First-principles data

a free-standing (111) film of 2 cation layers cut from polar orthorhombic (Pca21) Hf0.5Zr0.5O2 (polar axis c, Hf and Zr in alternate planes, with 4 H2O taken up on each face and 1 × (H⁺ taken off on the positive face and H⁺ added on the negative face) per 45 Å² cell) was studied in r2SCAN on r2SCAN+rVV10 geometries (remark: not checked against measurements), where its surface energy σ (mean of both faces, relative to the crystal and free H2O at 0 K) equals -0.30 J m⁻², its energy with respect to the bulk monoclinic (P21/c) phase and isolated H₂O at 0 K equals -161.5 meV per cation, its E(parent bulk) − E(monoclinic P21/c bulk) equals 54.6 meV per cation and its E_ads(H₂O) per cell vs. the bare slab (negative = favourable) equals -9.094 eV. Within one-shot HSE06 on r2SCAN+rVV10 orbitals and geometries, a freestanding (100)-oriented nonpolar Pbcn HfO₂ thin film with a thickness of 6 cation layers (top and bottom surfaces each with 1 H₂O added per 30 Å², Miller indices of the 4.9 × 5.7 × 5.2 Å cell) (remark: the same calculation in r2SCAN+rVV10 missed its lab check) is found to have a surface energy σ (mean of both faces, relative to the crystal and free H2O at 0 K) of 0.91 J m⁻² and a [E(slab + n H₂O) − E(bare slab) − n E(H₂O)]/n of -1.929 eV.